Q: What does GGA-PBEsol give for KSr2AsI2 in No. 187 (at the lattice parameters of RbSr2AsI2)?
A: The avg. NN distance rNN is 3.315 Å and the ⟨d⟩ from the K site to its 6 NNs is 3.512 Å.

Q: What does BLYP give for Sr2RuSnO6 in No. 87 (-0.5% equibiaxial strain in (100)) (remark: not the ground state)?
A: The calculated bandgap energy is 0.00 eV.

Task: estimate the SevenNet-0+D3(BJ) (machine-learned potential) result for Ga4TeSe2S in No. 156 (ordered, space group P3m1, 12% unlike pairs).
Answer: relative energy vs. the P3m1 ordering with 0% heteroatomic pairs 1.871 meV per atom

Task: estimate the PET-OMat-S (machine-learned potential) result for Pb7S4Se3 in No. 160.
Answer: enthalpy of formation -0.56 eV/atom